## Al, migration of the Pd_Al–V_Al pair, path: the lowest for long-range travel
r²SCAN results
migration barrier: 1.00 eV

## N2 Ta1 Ti1 [I4₁/amd, #141], vacancy-assisted nickel migration, atomically ordered alloy, impurity substituting for nitrogen and paired with a vacant nitrogen site
r²SCAN results
remark: not checked against measurements; activation energies built on it missed their lab check
migration barrier (within the (001) plane): 2.74 eV
upper bound on the migration barrier (in all three dimensions): 2.83 eV
top of the highest hop in which the guest moves (above the lowest guest-vacancy pair): 2.38 eV

## hexagonal La2O3 [P-3m1], P migration by the interstitial mechanism, path: the lowest for long-range travel within one plane, charge -1
r²SCAN results
remark: not checked against measurements
migration barrier: 1.13 eV
migration volume (positive if pressure raises the barrier): 0.5 Å³
slope of the migration barrier with tensile biaxial strain in the (001) plane: 134 meV/%
slope of the migration barrier with tensile strain under uniaxial stress along [100] (minimum over orientations): -28 meV/%
slope of the migration barrier with tensile strain under uniaxial stress along [100] (maximum over orientations): 132 meV/%

## C1 Ta1 [Fm3̄m, #225], vacancy-assisted silicon migration, substitutional on the Ta site, paired with V_Ta
optB86b-vdW on r²SCAN geometries results
remark: not checked against measurements; a saddle isn't fully relaxed; activation energies built on it missed their lab check
migration barrier (in all three dimensions): 4.48 eV
top of the highest hop in which the guest moves (above the lowest guest-vacancy pair): 1.44 eV

## N1 W2 [I4₁/amd, #141], V_W migration, native-atom diffusion, not impurity diffusion
HSE06 on r²SCAN geometries results
remark: not checked against measurements; may be off by 1 eV or more, as the host rearranges round the W vacancy; the host's order may not be its lowest; two searches gave different forms of the vacancy; a hybrid on so coarse a k-mesh is unreliable in a metal; activation energies built on it missed their lab check
migration barrier (in all three dimensions): 5.52 eV

## N1 Ti2 [P4₂/mnm, #136], vacancy-assisted tungsten migration, substitutional on the Ti site, paired with V_Ti
optB86b-vdW on r²SCAN geometries results
remark: not checked against measurements; activation energies built on it missed their lab check
migration barrier (in all three dimensions): 3.47 eV
top of the highest hop in which the guest moves (above the lowest guest-vacancy pair): 3.47 eV

## N1 Ta2 [P3̄1m, #162], interstitial titanium diffusion
HSE06 on r²SCAN geometries results
remark: not checked against measurements; a lower, disordered structure isn't counted; a lower path may be missing; a hybrid on so coarse a k-mesh is unreliable in a metal
migration barrier (within the (001) plane): 1.10 eV

## C1 Mo1 [P6̄m2, #187], vacancy-assisted ruthenium migration, substitutional on the C site, paired with V_C
PBEsol on r²SCAN geometries results
remark: not checked against measurements; an upper bound; activation energies built on it missed their lab check
migration barrier (within the (001) plane): 2.98 eV
upper bound on the migration barrier (in all three dimensions): 4.60 eV
top of the highest hop in which the guest moves (above the lowest guest-vacancy pair): 1.09 eV

## wurtzite AlN [P63mc], Hf migration by the vacancy mechanism, path: the lowest for long-range travel, on Al's site, paired with a vacancy of Al, charge -2
r²SCAN results
remark: not checked against measurements
migration barrier: 3.00 eV

## Al1 N2 Ti1 [I4₁/amd, #141], vacancy-assisted zinc migration, atomically ordered alloy, impurity substituting for nitrogen and paired with a vacant nitrogen site
RPBE on r²SCAN geometries results
remark: not checked against measurements; activation energies built on it missed their lab check
migration barrier (in all three dimensions): 3.13 eV
top of the highest hop in which the guest moves (above the lowest guest-vacancy pair): 0.75 eV

## Cu2Al3 [P-3m1], interstitial Al
r²SCAN results
remark: this method missed its lab check on diffusion in compounds
migration barrier (in the basal plane): 0.65 eV
activation energy of diffusion, formation plus migration (in the basal plane, stoichiometric crystal at 300 °C): 2.11 eV
migration barrier (along c): 0.72 eV
activation energy of diffusion, formation plus migration (along c, stoichiometric crystal at 300 °C): 2.18 eV

## As1 Ga1, interstitial aluminum diffusion, path: the lowest for long-range travel, charge +1
HSE results
migration barrier: 1.41 eV

## adsorbed atomic Cu on Al/Cu-terminated CuAl(001) (C2/m phase), ideally cut from the bulk at the most stable terminating plane, unit-cell β of 125°
r²SCAN results
remark: this method missed its lab check on pure metals' adatoms
migration barrier (along [0-10]): 0.73 eV
activation energy of diffusion, formation plus migration (along [0-10], stoichiometric crystal at 300 °C): 1.67 eV
migration barrier counted from the lowest metastable state on its path (along [0-10]): 0.52 eV
migration barrier (across [0-10]): 1.20 eV
activation energy of diffusion, formation plus migration (across [0-10], stoichiometric crystal at 300 °C): 2.14 eV
migration barrier counted from the lowest metastable state on its path (across [0-10]): 1.00 eV

## the Al adatom on Al-terminated D022 Al3Ti(001), ideal cut, lowest-energy termination
r²SCAN results
remark: this method missed its lab check on pure metals' adatoms; uses lower magnetic states in which it wasn't relaxed
migration barrier: 0.76 eV
activation energy of diffusion, formation plus migration (stoichiometric crystal at 300 °C): 1.23 eV

## diffusion of the Ni self-interstitial in bulk CsCl-type NiAl
RPBE results
remark: not checked against measurements
migration barrier: 0.18 eV

## Co1 Si2 [Fm3̄m, #225], vacancy-assisted tungsten migration, substitutional on the Co site, paired with V_Co
r²SCAN results
remark: not checked against measurements; an upper bound; a lower path may be missing; activation energies built on it missed their lab check
migration barrier (in all three dimensions): 2.43 eV
top of the highest hop in which the guest moves (above the lowest guest-vacancy pair): 1.43 eV

## C1 Nb1 [Fm3̄m, #225], vacancy-assisted cobalt migration, substitutional on the Nb site, paired with V_Nb
HSE06 on r²SCAN geometries results
remark: not checked against measurements; a lower path may be missing; a hybrid on so coarse a k-mesh is unreliable in a metal; activation energies built on it missed their lab check
migration barrier (in all three dimensions): 4.03 eV

## beta-Si₃N₄ [P6₃/m, #176], interstitial sulfur diffusion, path: the lowest for long-range travel along one line, charge 0
GGA-PBEsol results
remark: not checked against measurements
migration barrier: 0.70 eV
migration volume (positive if pressure raises the barrier): -1.7 Å³
slope of the migration barrier with tensile biaxial strain in the (001) plane: 35 meV/%
slope of the migration barrier with tensile strain under uniaxial stress along [100] (minimum over orientations): -92 meV/%
slope of the migration barrier with tensile strain under uniaxial stress along [100] (maximum over orientations): 78 meV/%

## Hf adatom on the Si-terminated C49 HfSi₂(021) surface, surface reconstruction not considered
RPBE results
remark: the same calculation in r2SCAN missed its lab check on pure metals' adatoms; a lower path may exist; another, rearranged cut of this plane is lower; this ideal face wouldn't be stable in equilibrium
migration barrier (along [100]): 1.34 eV
activation energy of diffusion, formation plus migration (along [100], stoichiometric crystal at 300 °C): 3.18 eV
migration barrier (across [100]): 1.82 eV
activation energy of diffusion, formation plus migration (across [100], stoichiometric crystal at 300 °C): 3.66 eV

## B2 Nb1 [P6/mmm, #191], vacancy-assisted ruthenium migration, substitutional on the Nb site, paired with V_Nb
r²SCAN results
remark: not checked against measurements; the ideal crystal is unstable in this method; an upper bound; a lower path may be missing; activation energies built on it missed their lab check
migration barrier (within the (001) plane): 4.71 eV
upper bound on the migration barrier (in all three dimensions): 7.66 eV
top of the highest hop in which the guest moves (above the lowest guest-vacancy pair): 2.71 eV

## Hf1 O2 [Pca2₁, #29], interstitial indium diffusion, path: the lowest for long-range travel along one line, charge +1
HSE results
remark: not checked against measurements
migration barrier: 1.42 eV

## Al adatom on Al/Sc-terminated C15 Al2Sc(110), bulk-truncated surface, most stable termination
RPBE results
remark: the same calculation in r2SCAN missed its lab check on pure metals' adatoms; uses lower magnetic states in which it wasn't relaxed; this ideal face wouldn't be stable in equilibrium
migration barrier (along [-110]): 1.55 eV

## zinc-blende InP [F-43m], Ti migration by the vacancy mechanism, path: the lowest for long-range travel, on In's site, paired with a vacancy of In, charge -2
r²SCAN results
migration barrier: 1.53 eV

## Y vacancy at the Si-terminated YSi(110) surface (CrB structure), bulk-truncated surface, most stable termination
RPBE results
remark: the same calculation in r2SCAN missed its lab check on pure metals' adatoms; its lowest form is 2 × Si vacancy plus Y vacancy plus 2 × Si adatom; a lower path may exist; a lower form of the defect may exist; uses lower magnetic states in which it wasn't relaxed; this ideal face wouldn't be stable in equilibrium
migration barrier (along [001]): 1.64 eV
activation energy of diffusion, formation plus migration (along [001], stoichiometric crystal at 300 °C): 3.30 eV
migration barrier counted from the lowest metastable state on its path (along [001]): 1.16 eV
migration barrier (across [001]): 3.42 eV
activation energy of diffusion, formation plus migration (across [001], stoichiometric crystal at 300 °C): 5.08 eV
saddle-point energy relative to the unreconstructed defect (across [001]): 2.95 eV

## the Ir vacancy on fcc Ir(311), in a larger cell of 165 sites, ideal cut
r²SCAN results
remark: this method missed its lab check on pure metals' adatoms
migration barrier (along [0-11]): 1.60 eV
migration barrier (across [0-11]): 1.75 eV

## adsorbed Ti atom on Si/Ti-terminated TiSi(110) (FeB type), surface reconstruction not considered
RPBE results
remark: the same calculation in r2SCAN missed its lab check on pure metals' adatoms; a lower path may exist; uses lower magnetic states in which it wasn't relaxed; another, rearranged cut of this plane is lower; this ideal face wouldn't be stable in equilibrium
migration barrier (across [001]): 2.31 eV
activation energy of diffusion, formation plus migration (across [001], stoichiometric crystal at 300 °C): 3.22 eV

## O1 Zn1, interstitial hydrogen diffusion, path: the lowest for long-range travel, charge +1
r²SCAN results
remark: not checked against measurements
migration barrier: 0.72 eV

## Al2La [Fd-3m], Al-La divacancy
r²SCAN results
remark: this method missed its lab check on diffusion in compounds
migration barrier: 0.89 eV
activation energy of diffusion, formation plus migration (stoichiometric crystal at 300 °C): 3.38 eV

## Ga1 N1, migration of the F_N–V_N pair, path: the lowest for long-range travel within one plane, charge +3
r²SCAN results
remark: the pair may not be bound; not checked against measurements
migration barrier: 3.35 eV

## diffusion of the Si vacancy along the coincidence interface of C54 TiSi2(001) with Si-terminated 3C-SiC(111), 3:7 surface cell match, 10.7° rotation, SiC strained by 1.6% and 1%, a < b < c setting
GGA-PBEsol results
remark: the same calculation in r2SCAN missed its lab check; an idealized interface; may depend on the cell's width
migration barrier (along [110]): 1.21 eV
migration barrier (in the plane, perpendicular to [110]): 1.21 eV
migration barrier in the easiest direction minus the bulk's: 0.72 eV
migration barrier in the easiest direction minus the bulk's, plus the segregation energy: -1.13 eV

## WC-type TaN, migration of the O_N–V_N pair, path: the lowest for long-range travel within one plane
RPBE results
remark: not checked against measurements
migration barrier: 3.48 eV

## diamond cubic Si [Fd-3m], Sb migration by the vacancy mechanism, path: the lowest for long-range travel, on Si's site, paired with a vacancy of Si, charge +1
r²SCAN results
migration barrier: 0.98 eV